HSE06 run on Cd2SeTe in P3m1 finished: calculated E_gap = 1.02 eV
PBEsol run on Sr2CoGe in R3m, -1% uniaxial strain along [0001] finished: DOS near EF (about ±0.2 eV) = 1.036 states/eV per atom
PBEsol run on Ba1 S3 Sr2 in C2/m, No. 12 finished: cell volume per atom = 28.3 Å³ per atom
r2SCAN run on RhAgNiAl5 in P3m1 finished: density = 5.564 g/cm3, average distance from each atom to its closest neighbor = 2.489 Å, unit cell dimension a = 4.196 Å, unit-cell parameter c = 7.914 Å, ⟨d⟩ from the Ni site to its 14 NNs = 2.774 Å